CoMnTeO₆ (P4₂nm)
functional: DFT-HSE06
maximum absolute local magnetic moment on Mn (atomic-sphere integration): 2.77 Bohr magnetons
maximum absolute local magnetic moment on Co (atomic-sphere integration): 2.57 Bohr magnetons

V₆F₁₃ (P1̄)
functional: DFT-HSE06
maximum absolute local magnetic moment on V (atomic-sphere integration): 2.28 Bohr magnetons

Sr₂F₅ (Ibam)
functional: DFT-HSE06
maximum absolute local magnetic moment on F (atomic-sphere integration): 0.38 Bohr magnetons

MnAlGeO₅ (Pnnm)
functional: DFT-HSE06
maximum absolute local magnetic moment on Mn (atomic-sphere integration): 3.30 Bohr magnetons

SrLaFeVO6 (P1)
functional: DFT-HSE06
maximum absolute local magnetic moment on Fe (atomic-sphere integration): 3.99 Bohr magnetons
maximum absolute local magnetic moment on V (atomic-sphere integration): 0.76 Bohr magnetons

9R-BaMnO₃ (R3̄m)
functional: DFT-HSE06
maximum absolute local magnetic moment on Mn (atomic-sphere integration): 2.61 Bohr magnetons
experiment: BaMnO3 (hexagonal, P63/mmc): ordered moment = 3 μB (for Mn, 1.8 K)

HgRhF₆ (R3̄)
functional: DFT-HSE06
maximum absolute local magnetic moment on Rh (atomic-sphere integration): 0.63 Bohr magnetons

LaTi11O20 (P-1)
functional: DFT-HSE06
maximum absolute local magnetic moment on Ti (atomic-sphere integration): 0.65 Bohr magnetons